Calculated properties

When a neutral tellurium-site vacancy (site 2 of 4) in hexagonal TaV3Te8 (P-6m2, hexagonal) (36-atom cell, from the pure elements) is calculated with MACE-MPA-0 (machine-learned potential) (remark: doubtful: it includes the strain energy of another functional's geometry), the energy of formation is 1.71 eV. We ran PET-OMAD-S (machine-learned potential) on a neutral Sb vacancy in In2GaAsSb2 (I-4m2) (30-atom cell, from the pure elements) and found that its energy of formation is 1.99 eV. When the neutral argon interstitial in hexagonal SrPt5 (P6/mmm, hexagonal) (36-atom cell, Sr-rich) is calculated with hybrid DFT (HSE06) (remark: doubtful: it includes the strain energy of another functional's geometry), the energy of formation is 4.16 eV. When a neutral Sn-on-Te antisite (site 1 of 2) in La6Sn2Te3S (P-1) (36-atom cell, from the pure elements) is calculated with hybrid DFT (HSE06) (remark: doubtful: it includes the strain energy of another functional's geometry), the energy of formation is 1.87 eV. When a neutral Ge vacancy in Cu3Ge (P63/mmc) (24-atom cell, Cu-rich) is calculated with MACE-MPA-0 (machine-learned potential), the energy of formation is 1.01 eV. We ran r²SCAN+rVV10 on a neutral rhodium antisite on the silicon site (3-fold site) in monoclinic LaRhSi2 (P21/m, monoclinic) (32-atom cell, from the pure elements) (remark: doubtful: it includes the strain energy of another functional's geometry) and found that its energy of formation is 0.03 eV. When the neutral argon interstitial in rhombohedral Sc8CS4 (R-3m, rhombohedral) (26-atom cell, from the pure elements) is calculated with MACE-MPA-0 (machine-learned potential), the energy of formation is -0.85 eV. We ran vdW-DF-cx on a neutral cesium antisite on the potassium site (next to 3 Bi, 3 Cs and 3 Rb) in trigonal CsRb3K2Bi2 (P3m1, trigonal) (32-atom cell, from the pure elements) (remark: doubtful: it includes the strain energy of another functional's geometry) and found that its energy of formation is -0.04 eV. We ran DFT (r2SCAN) on a neutral rhodium-site vacancy in cubic ScHfRhZn (F-43m, cubic) (32-atom cell, from the pure elements) and found that its energy of formation is 3.02 eV. We ran r²SCAN+D3(BJ) on the neutral oxygen interstitial in orthorhombic CsRbPdSe2 (Imm2, orthorhombic) (35-atom cell, from the pure elements) and found that its energy of formation is -1.12 eV. We ran DFT (PBEsol) on the neutral oxygen interstitial in monoclinic Sr2Pd6BSi (C2/m, monoclinic) (30-atom cell, from the pure elements) and found that its energy of formation is -2.06 eV. When a neutral indium-site vacancy (next to 1 Au, 1 Cu and 6 Sn) in trigonal AuCuInSn3 (P3m1, trigonal) (36-atom cell, from the pure elements) is calculated with SevenNet-l3i5 (machine-learned potential), the energy of formation is 0.37 eV. We ran PET-OMAD-S (machine-learned potential) on a neutral Hg vacancy (site 3 of 7) in Hg7SeTe6 (Cm) (42-atom cell, from the pure elements) and found that its energy of formation is 1.44 eV. When a neutral tantalum-site vacancy in orthorhombic Ta2NbWRu2 (Cmmm, orthorhombic) (24-atom cell, from the pure elements) is calculated with rMS-RPBEl (remark: doubtful: it includes the strain energy of another functional's geometry), the energy of formation is 2.79 eV. When the neutral nitrogen interstitial in rhombohedral Ta2V3Co (R-3m, rhombohedral) (24-atom cell, from the pure elements) is calculated with PET-OMat-S (machine-learned potential), the energy of formation is -0.27 eV. When the neutral nitrogen interstitial in tetragonal TaP (I41md, tetragonal) (36-atom cell, P-rich) is calculated with hybrid DFT (HSE06) (remark: doubtful: it includes the strain energy of another functional's geometry), the energy of formation is 1.92 eV. We ran r²SCAN+rVV10 on a neutral copper antisite on the astatine site in rhombohedral Sr2CuO2At (R-3m, rhombohedral) (42-atom cell, from the pure elements) and found that its energy of formation is 4.42 eV. We ran SevenNet-0 (machine-learned potential) on a neutral antimony-site vacancy in tetragonal YZnSbO (P4/nmm, tetragonal) (32-atom cell, from the pure elements) and found that its energy of formation is 0.82 eV. We ran hybrid DFT (HSE06) on a neutral lanthanum-site vacancy in tetragonal LaZnAl2Si (I4mm, tetragonal) (25-atom cell, from the pure elements) (remark: doubtful: it includes the strain energy of another functional's geometry) and found that its energy of formation is 3.34 eV. When a neutral native tungsten interstitial in rhombohedral TaWMoP3 (R3, rhombohedral) (24-atom cell, from the pure elements) is calculated with PET-MAD-S 1.6 (machine-learned potential), the energy of formation is 8.10 eV. We ran AM05 on a neutral antimony-site vacancy (next to 4 Ga) in monoclinic InGa4AlSb6 (P2, monoclinic) (24-atom cell, from the pure elements) (remark: doubtful: it includes the strain energy of another functional's geometry) and found that its energy of formation is 2.59 eV. When a neutral titanium-site vacancy in tetragonal TiAu2Sn (P4/mmm, tetragonal) (32-atom cell, from the pure elements) is calculated with r²SCAN+D3(BJ)+SOC, the energy of formation is 1.28 eV. When a neutral native aluminum interstitial in orthorhombic InAlP2 (Aem2, orthorhombic) (32-atom cell, from the pure elements) is calculated with DFT (PBEsol), the energy of formation is 3.07 eV. We ran DFT (r2SCAN) on a neutral boron-site vacancy in tetragonal YFeB (P4/nmm, tetragonal) (24-atom cell, from the pure elements) (remark: doubtful: it includes the strain energy of another functional's geometry) and found that its energy of formation is 1.94 eV. We ran hybrid DFT (HSE06) on a neutral bismuth-site vacancy in triclinic YAg9Bi2 (P-1, triclinic) (36-atom cell, from the pure elements) (remark: doubtful: it includes the strain energy of another functional's geometry) and found that its energy of formation is 0.91 eV. We ran hybrid DFT (HSE06) on a neutral As-on-P antisite (site 3 of 3) in In6P5As (C2) (36-atom cell, from the pure elements) (remark: doubtful: it includes the strain energy of another functional's geometry) and found that its energy of formation is -0.03 eV. We ran DFT (PBEsol) on a neutral native palladium interstitial in orthorhombic BaPd4B (Pnma, orthorhombic) (24-atom cell, from the pure elements) and found that its energy of formation is 2.47 eV. We ran SG4 on a neutral germanium antisite on the phosphorus site in cubic Ge3P4 (P-43m, cubic) (28-atom cell, Ge-rich) (remark: doubtful: it includes the strain energy of another functional's geometry) and found that its energy of formation is 0.63 eV. We ran SevenNet-0 (machine-learned potential) on a neutral bismuth antisite on the gallium site in tetragonal In6GaBi (P4/mmm, tetragonal) (32-atom cell, from the pure elements) (remark: doubtful: it relaxed to a cell whose proportions differ from the given one's by over 8%) and found that its energy of formation is -0.04 eV. We ran hybrid DFT (HSE06) on a neutral native carbon interstitial in trigonal TaTi2C2Si (P-3m1, trigonal) (48-atom cell, from the pure elements) (remark: doubtful: it includes the strain energy of another functional's geometry) and found that its energy of formation is 0.58 eV. When a neutral tungsten-site vacancy (site 4 of 6) in orthorhombic HfTiW14 (Cmmm, orthorhombic) (32-atom cell, from the pure elements) is calculated with DFT (PBEsol), the energy of formation is 3.96 eV. When a neutral oxygen-site vacancy (site 6 of 6) in rhombohedral ScZn3AlO6 (R3m, rhombohedral) (33-atom cell, from the pure elements) is calculated with DFT (r2SCAN), the energy of formation is 5.91 eV.